DFT results

With r2SCAN meta-GGA, we obtain for amorphous Al2O3-Ta2O5 (molar ratio 83:17) (remark: a learned potential made the glass) a static k value of 10.8.
With r2SCAN meta-GGA, we obtain for amorphous SiO2-P2O5-GeO2 (molar ratio 81.8:10.5:7.7) (remark: a learned potential made the glass) a static k value of 3.88.
With r2SCAN meta-GGA, we obtain for amorphous SiO1.43N0.38 (remark: a learned potential made the glass) a static k value of 4.49.
Calculations on amorphous SiO2-B2O3 (molar ratio 92.5:7.5) with r2SCAN meta-GGA (remark: a learned potential made the glass) yield a static k value of 3.67.
With r2SCAN meta-GGA, we obtain for amorphous Si0.86Ba0.09Al0.05O0.5N0.92 (remark: a learned potential made the glass) a static k value of 8.27.
With r2SCAN meta-GGA, we obtain for amorphous ZnO-GeO2-Ga2O3 (molar ratio 72.8:18.5:8.7) (remark: a learned potential made the glass) a static k value of 11.8.
With r2SCAN meta-GGA, we obtain for amorphous TiO2-La2O3-ZrO2-Nb2O5 (molar ratio 60.1:15.3:17.2:7.4) (remark: a learned potential made the glass) a static k value of 25.3.
With r2SCAN meta-GGA, we obtain for amorphous Hf0.56La0.44O1.17N0.41 (remark: a learned potential made the glass) a static k value of 22.9.